Calculated properties

Cr7Ge (Pm-3), biaxial ε∥ = -2%, (111) plane; PBEsol; density of states within about 0.2 eV of the Fermi energy 0.921 states/eV per atom; strain energy Es 11.05 meV per atom; average in-plane normal stress (+ tensile, − compressive) -7.828 GPa
CuGa2PSe2 (I-4m2); r2SCAN; crystallographic density Dx 5.096 g/cm^3; average nearest-neighbor distance 2.380 Å; a-axis lattice constant 3.898 Å; c-axis length 16.81 Å; Cu-site bond length averaged over the 4 nearest neighbours 2.394 Å
FeCSi (C2/m), no spin; WC; density of states within about 0.4 eV of the Fermi energy 0.608 states/eV per atom
SnBi4S7 (P-3m1); r2SCAN+rVV10; cell volume per atom 25.8 Å³ per atom
Pd2AuAgSn4 (P-3m1), +1% uniaxial strain along [0001]; HSE06; calculated electronic band gap 0.00 eV
MnAu6Ag2 (C2/m); r2SCAN; formation energy per atom -0.15 eV per atom
AgAl2Se4 (P-42m), in the AgAl2Te4 lattice; r2SCAN+D4; density of states within about 0.2 eV of the Fermi energy 0.890 states/eV per atom
cubic perovskite BaMoO3 (Pm-3m); PBEsol+U; density of states within about 0.2 eV of the Fermi energy 0.366 states/eV per atom; shear modulus (VRH average) 96.13 GPa; polycrystalline Young's modulus (Hill) 248.2 GPa; elastic stiffness constant C11 341.9 GPa; elastic stiffness constant C12 126.3 GPa; elastic stiffness constant C44 89.05 GPa; vs experiment: shear modulus = 94 GPa (cubic perovskite)
ordered Cd0.5Zn0.5Te (P-4m2), uniaxial strain ε = +3% along [110]; r2SCAN; orientationally averaged effective hole mass (harmonic average) 0.220 m_e; median ħω of optical transitions 4.622 eV; strain energy Es 2.749 meV per atom; uniaxial stress σ (positive in tension) 1.010 GPa
ordered Sn0.625Ge0.375O (P4mm); r2SCAN+rVV10; a-axis lattice constant 3.713 Å; c-axis length 18.39 Å; crystallographic density Dx 6.152 g/cm^3; average nearest-neighbor distance 2.143 Å; shortest center-to-vertex distance in the Sn coordination polyhedron 2.197 Å; d_max from Sn to its first coordination shell 2.204 Å
Mo6SnPb (Pm-3), biaxial ε∥ = -1.5%, (001) plane; r2SCAN; density of states within about 0.2 eV of the Fermi energy 0.547 states/eV per atom; strain energy Es 11.23 meV per atom; average in-plane normal stress (+ tensile, − compressive) -7.114 GPa
NbCo2Al5 (I4/mmm); PBEsol; crystallographic density Dx 5.316 g/cm^3; average nearest-neighbor distance 2.472 Å; a-axis lattice constant 3.887 Å; c-axis length 14.30 Å; Nb-site bond length averaged over the 12 nearest neighbours 2.828 Å
VWGe4 (C2/m), biaxial ε∥ = -2.4%, (100) plane; SCAN; calculated electronic band gap 0.00 eV
Y3AlO6 (R3), P = 12 GPa; AM05 (remark: doubtful); orientationally averaged effective hole mass (harmonic average) 1.193 m_e
Zr7Te (Fm-3m); HSE06; density of states within about 0.2 eV of the Fermi energy 0.868 states/eV per atom
TlNiRhCl6 (P-31m); M05-2X; calculated electronic band gap 3.75 eV
Pt3Cu2 (R-3m); TM (remark: doubtful: the cell isn't fully relaxed); formation energy per atom -0.04 eV per atom
In2B2P3As (P3m1); PET-MAD-S 1.6 (machine-learned potential); formation energy per atom 0.01 eV per atom
TiCo2IrSi5 (P3m1); RPA@r2SCAN; formation energy per atom -0.41 eV per atom
Rh4Ir2In2BC (I4/mmm); r2SCAN; cell volume per atom 13.9 Å³ per atom
Sc2FeAlC (P4/mmm); PBEsol; density of states within about 0.2 eV of the Fermi energy 0.559 states/eV per atom
Sb2CuTe4 (P3m1); HSE06; density of states within about 0.2 eV of the Fermi energy 0.347 states/eV per atom
Pd2Au2Al (I4/mmm); PBEsol; cell volume per atom 15.3 Å³ per atom
GeSiC (Ima2), at 9 GPa; WC; density of states within about 0.2 eV of the Fermi energy 0.355 states/eV per atom